{"formula": "CaRh2GaSi", "sg": "I4mm", "xc": "BEEF-vdW", "mean density of states in a window of roughly ±0.4 eV centred on EF [states/eV per atom]": 0.401}
{"formula": "MoWPd2Pt2", "sg": "Pmm2, No. 25", "xc": "HSE06", "mean density of states in a window of roughly ±0.4 eV centred on EF [states/eV per atom]": 0.425}
{"formula": "lithium hexafluoroniobate", "sg": "R-3, No. 148", "case": "O_{F} center, 4.17% O", "xc": "PBE0@PBE", "theoretical HOMO-LUMO energy gap ΔEHL [eV]": 4.312, "total magnetic moment per cell [μ_B]": 1, "largest atomic spin magnetic moment [μ_B]": 0.515}
{"formula": "Hf2MoPd", "sg": "P4/mmm, No. 123", "xc": "PET-OMat-S (machine-learned potential)", "volume [Å^3/atom]": 18.2}